According to rev-vdW-DF2, Se-site Sb ($\mathrm{Sb_{Se}}$) (site 2 of 3) in Hf$_{2}$Se$_{6}$Ta (P$\bar{3}$m1, #164) (1 in 24) (remark: doubtful) has a substitution energy of 1.6 eV.

At the DFT-LDA level, the (010) face of GeNi$_{2}$Si (Pmn2$_{1}$, #31) (10.7 Å film) (remark: doubtful) shows a DOS near E$_{F}$ (about ±0.2 eV) of 0.456 states/eV per atom.